Computed values

r2SCAN+rVV10 run on OSG (SiCOH) with two methyl groups per three Si atoms (modeled as Si27C18O45H54), reaction Si-CH3 + H2O → Si-OH + CH4 of one molecule with one Si-CH3 bond, at one 1.83 Å bond picked as typical, with the attacked Si bonded to 3 O and 1 C, and the leaving C to 3 H and 1 Si at angles of 108°, 111° and 113° to the bond, at the transition state (remark: the glass is a bond-switching model) finished: attacked-Si Bader charge = 3.20 e, AIM charge on the departing carbon atom = -0.67 e, atoms-in-molecules (AIM) net charge of the molecule's oxygen = -1.39 e, Bader charge q(H) of the transferred atom = 0.44 e
transition-state theory on PBEsol with r2SCAN+rVV10's prefactor run on individual copper atom adsorbed on the (0001) surface of ruthenium under an equibiaxial compressive strain of 3% (remark: not checked against measurements; only a scale, as the barrier is under 3 kT) finished: rate constant k_hop(250 °C) per path, easiest direction = 1.7e+11 s⁻¹, rate constant k_hop(400 °C) per path, easiest direction = 2.9e+11 s⁻¹